Computed values

GGA-PBEsol gives Sr₂CuGeSi₂ in Fmmm a 300 K nanowire resistivity for a square cross section 8 nm on a side of 85.6 μΩ cm.
r²SCAN gives Cu₁₅Si₄ in I-43d a formation enthalpy of -0.1 eV/atom.
perturbation theory (r2SCAN) predicts that orthorhombic MgSiN₂ in Pna2₁ has an ε∞ (AMSET input) of 4.1.
r²SCAN predicts that PtSbS in P2₁3 has a ρ_calc of 9.51 g/cm³, an E_coh per atom of 4.17 eV/atom and a density of states at the Fermi level of 0.42 per eV per atom.
TASK gives Rb₂SnAs₂ in Ibam an excess of the minimum direct energy gap over Eg (DFT, TASK functional) of 0.11 eV.
GGA-PBEsol gives ScCo2B2 in I4/mmm a direction-averaged CLTE (PBEsol, full QHA, T = 300 K) of 8.7 ppm/K and an absolute ratio of negative- to positive-Grüneisen mode contributions to thermal expansion at 300 K (PBEsol) of 0.00 %.
HSE06+D3 predicts that Cs₂AgGaF₆ in R-3m has a theoretical Eg of 5.0 eV.
r2SCAN+rVV10 predicts that MgCd4S5 in I-4 has a ρ_calc of 4.31 g/cm³, a decomposition energy (negative if stable) of 13 meV atom⁻¹ and an E_coh per atom of 3.20 eV/atom.
r2SCAN+U, with a whole hole predicts that A-site-ordered perovskite NdCu₃Fe₄O₁₂ (element: O, hole: whole) has a r2SCAN+U O K-edge energy at the first inflection point of 527.8 eV, an O K-edge first peak position (r2SCAN+U) of 528.2 eV, a first-peak cross-section in the oxygen K-edge XAS calculated with r2SCAN+U of 0.437 Mb and a highest-intensity peak position in the r2SCAN+U O K-edge XAS of 541.2 eV.
r²SCAN gives a (10-12)-oriented surface of HfCrB₄ in P6/mmm a γ_surf of 2.6 J/m².
r2SCAN+rVV10 gives Li₂TeCl₆ in P-31m a cell volume per atom of 23 A^3/atom.
r²SCAN gives InGa2S4 in Fd-3m a ρ_calc of 4.36 g/cm³, an E_coh per atom of 3.43 eV/atom and a density of states at the Fermi level of 0.294 per eV per atom.
optB86b-vdW predicts that BaSi in Cmcm has a theoretical Eg of 0.0 eV.
r²SCAN predicts that HfZrPt₆ in P4/mmm has a formation enthalpy of -1.1 eV/atom.
r2SCAN+rVV10 predicts that Nd₃Mg₂Sb₃ in P6₃/mcm has a formation enthalpy of -0.8 eV/atom.
r2SCAN+rVV10 predicts that Y₄Te₇ in P-42m has an incompressibility of 60 GPa.
r²SCAN predicts that ScFe₄Si₂ in Pnnm (spin polarization neglected) has a formation enthalpy of -0.1 eV/atom.
r2SCAN+rVV10 predicts that Ca₆Bi₃O in Cc has a ρ_calc of 4.45 g/cm³, a decomposition energy (negative if stable) of 158 meV atom⁻¹, an E_coh per atom of 3.73 eV/atom and a density of states at the Fermi level of 0.09 per eV per atom.
r2SCAN, harmonic predicts that Ca₃BN₃ in P4/mmm has a lowest zone-centre optical mode frequency calculated with r2SCAN (negative if imaginary) of 109 cm⁻¹, an ω_max(Γ) (r2SCAN, no LO-TO splitting) of 1723 cm⁻¹, a minimum r2SCAN phonon frequency at cell-doubling zone-boundary points (negative if imaginary) of 25 cm⁻¹, a phonon ω_min (r2SCAN, negative if imaginary, else 0) of 0 cm⁻¹, a highest phonon frequency calculated with r2SCAN of 1774 cm⁻¹ and a mean vibrational frequency from the r²SCAN functional of 400 cm⁻¹.
the Boltzmann equation for a metal (r2SCAN, scaled by Ziman's formula, with PBEsol's spin-orbit correction) gives W₂Si in I4/mcm a phonon-limited resistivity at 77 K from the Ziman formula (r2SCAN, including any spin-orbit correction) of 3.99 μΩ cm.
HSE06 gives PbPr₂S₄ in I-42d (remark: 4f levels left out) a theoretical Eg of 2.7 eV.
r²SCAN gives C15 ZrZn2 in Fd-3m a formation enthalpy of -0.4 eV/atom. In experiments on ZrZn2 (Fd-3m), the formation enthalpy is -148 kJ/mol (298 K).
r²SCAN predicts that ZrTa₂N in P4/nmm has a cell volume per atom of 15 A^3/atom.
r²SCAN gives ZrFeCo in Imma a maximum magnetic moment on an individual atom of 2.56 μ_B, a magnetisation μ0M of 0.75 T, a magnitude of the spin polarisation of the Fermi-level density of states of 14 % and an E(lowest non-FM order) − E(FM) of 35 meV per magnetic atom.